Calculations on hexagonal Hf$_6$GaSb$_2$ [P-62m, hexagonal] with r2SCAN yield a bulk elastic modulus of 128 GPa. With r2SCAN, we obtain for tetragonal Mg$_4$MnPt$_5$ [P4/mmm, tetragonal] a bulk elastic modulus of 144 GPa. Calculations on monoclinic C$_{11}$H$_{10}$CrO$_3$ [P2$_1$/m, monoclinic] with r2SCAN+rVV10 yield a bulk elastic modulus of 11 GPa. Calculations on cubic LaMn$_3$Ga$_4$O$_{12}$ [Im-3, cubic] with r2SCAN+U yield a bulk elastic modulus of 212 GPa. With r2SCAN+rVV10, we obtain for monoclinic La$_5$SbTe$_5$ [C2/m, monoclinic] a bulk elastic modulus of 47 GPa. Calculations on rhombohedral LaAgAl$_4$Ge$_2$ [R-3m, rhombohedral] with r2SCAN yield a bulk elastic modulus of 82 GPa. With r2SCAN, we obtain for tetragonal Cs$_2$SrV$_4$O$_{12}$ [P4/mmm, tetragonal] a bulk elastic modulus of 53 GPa. With r2SCAN, we obtain for tetragonal Zr$_5$Pt [P4/mmm, tetragonal] a bulk elastic modulus of 108 GPa. Calculations on monoclinic Ba$_3$Zn$_4$Al$_2$ [C2/m, monoclinic] with r2SCAN yield a bulk elastic modulus of 35 GPa. With r2SCAN+U, we obtain for rhombohedral MgCrTi(PO$_4$)$_3$ [R3c, rhombohedral] a bulk elastic modulus of 142 GPa. With r2SCAN+rVV10, we obtain for orthorhombic Cs$_2$MgCl$_4$ [Pnma, orthorhombic] a bulk elastic modulus of 15 GPa. Calculations on orthorhombic CaTi$_2$O$_2$(PO$_4$)$_2$ [Fdd2, orthorhombic] with r2SCAN yield a bulk elastic modulus of 121 GPa.